Computed values

When NbMo2Ni in R-3m is calculated with PET-OMat-S (machine-learned potential), the lowest optical phonon frequency at Γ (imaginary shown as negative) is -31.65 cm-1.
When HfIrCuIn in F-43m is calculated with optPBE-vdW, the lowest optical phonon frequency at Γ (imaginary shown as negative) is 91.25 cm-1.
We ran PET-OMat-S (machine-learned potential) on SrPb5Se6 in C2/m and found that its lowest optical phonon frequency at Γ (imaginary shown as negative) is 38.92 cm-1.
When Rb3O4F in I4/mmm is calculated with SevenNet-0 (machine-learned potential), the lowest optical phonon frequency at Γ (imaginary shown as negative) is 17.95 cm-1.
When CdHg4S2Se3 in Imm2 is calculated with PET-MAD-S 1.6 (machine-learned potential), the lowest optical phonon frequency at Γ (imaginary shown as negative) is 18.98 cm-1.
When Sc2Ir3In2 in R3m is calculated with MACE-MPA-0 (machine-learned potential), the lowest optical phonon frequency at Γ (imaginary shown as negative) is 71.32 cm-1.
We ran MACE-MPA-0 (machine-learned potential) on Mo4SiGe in Pmc21 and found that its lowest optical phonon frequency at Γ (imaginary shown as negative) is 66.65 cm-1.
When BeHg3S4 in P-43m is calculated with vdW-DF2, the lowest optical phonon frequency at Γ (imaginary shown as negative) is 21.80 cm-1.
We ran PET-OMat-S (machine-learned potential) on Ni5Si3 in Cmmm and found that its lowest optical phonon frequency at Γ (imaginary shown as negative) is -25.44 cm-1.
When Cr2SnC in R3m is calculated with MACE-MPA-0 (machine-learned potential), the lowest optical phonon frequency at Γ (imaginary shown as negative) is 36.17 cm-1.
When AlCoAg14 in Cmmm is calculated with PET-OMat-S (machine-learned potential), the lowest optical phonon frequency at Γ (imaginary shown as negative) is 52.06 cm-1.
When TlLiHgTe2 in I-4m2 is calculated with PBEsol, the lowest optical phonon frequency at Γ (imaginary shown as negative) is 18.53 cm-1.
When TaNbMo2 in Pmmm (-1% biaxial strain in the (010) plane) is calculated with PBEsol, the lowest optical phonon frequency at Γ (imaginary shown as negative) is 163.9 cm-1.
We ran MACE-MPA-0 (machine-learned potential) on TiRu2Ni in P4/mmm and found that its lowest optical phonon frequency at Γ (imaginary shown as negative) is 97.79 cm-1.
When VWMnGe in F-43m is calculated with SOGGA (remark: not the ground state; doubtful), the lowest optical phonon frequency at Γ (imaginary shown as negative) is 169.8 cm-1.
We ran MACE-MPA-0 (machine-learned potential) on Sn3Se4 in C2/m and found that its lowest optical phonon frequency at Γ (imaginary shown as negative) is 44.87 cm-1.
When Mg2LuTaO6 in R3 is calculated with MACE-MPA-0 (machine-learned potential), the lowest optical phonon frequency at Γ (imaginary shown as negative) is 134.2 cm-1.
When TiMo7 in Cmmm is calculated with SevenNet-l3i5 (machine-learned potential), the lowest optical phonon frequency at Γ (imaginary shown as negative) is 27.05 cm-1.
We ran PBEsol on Pb3S2Te in P63mc and found that its lowest optical phonon frequency at Γ (imaginary shown as negative) is 13.75 cm-1, its direction-averaged optical dielectric constant is 9.893 and its long-wavelength index of refraction (isotropic average) is 3.145.
We ran MACE-MPA-0 (machine-learned potential) on HfTi3SiC2 in Cmcm and found that its lowest optical phonon frequency at Γ (imaginary shown as negative) is 47.62 cm-1.
When Y5SeP4 in R-3m is calculated with PET-MAD-S 1.6 (machine-learned potential), the lowest optical phonon frequency at Γ (imaginary shown as negative) is 67.26 cm-1.
When SiO2 in P21/c (-0.75% biaxial strain in the (100) plane) is calculated with r2SCAN (remark: doubtful), the lowest optical phonon frequency at Γ (imaginary shown as negative) is 26.41 cm-1.
When MnAl6Sn2 in P-62m is calculated with PBEsol, the lowest optical phonon frequency at Γ (imaginary shown as negative) is 64.14 cm-1.
We ran PET-OMat-S (machine-learned potential) on MgPbHg6Se8 in Pm and found that its lowest optical phonon frequency at Γ (imaginary shown as negative) is 16.51 cm-1.
When LiBaCoH6 in F-43m is calculated with PBEsol, the lowest optical phonon frequency at Γ (imaginary shown as negative) is 61.95 cm-1, the direction-averaged optical dielectric constant is 4.295, the long-wavelength index of refraction (isotropic average) is 2.072 and the extraordinary minus ordinary refractive index is 0.000.
When CsRb2RhO4 in I-4m2 is calculated with SevenNet-0 (machine-learned potential), the lowest optical phonon frequency at Γ (imaginary shown as negative) is -50.33 cm-1.
We ran PET-MAD-S 1.6 (machine-learned potential) on NaAgC2N2 in R-3m and found that its lowest optical phonon frequency at Γ (imaginary shown as negative) is 58.84 cm-1.
We ran PBEsol on Ca2Zn2GeSn in P-6m2 and found that its lowest optical phonon frequency at Γ (imaginary shown as negative) is -65.52 cm-1.
We ran MACE-MPA-0 (machine-learned potential) on InPtSi in Pnma and found that its lowest optical phonon frequency at Γ (imaginary shown as negative) is 43.59 cm-1.
We ran MACE-MPA-0+D3(BJ) (machine-learned potential) on CaSc2HfO6 in P4/mmm and found that its lowest optical phonon frequency at Γ (imaginary shown as negative) is -257.5 cm-1.
We ran MACE-MPA-0 (machine-learned potential) on Sc4ZrN in C2/c and found that its lowest optical phonon frequency at Γ (imaginary shown as negative) is 91.70 cm-1.
When Ga5Sb2AsS3 in Pmm2 is calculated with PET-OMAD-S (machine-learned potential), the lowest optical phonon frequency at Γ (imaginary shown as negative) is 39.19 cm-1.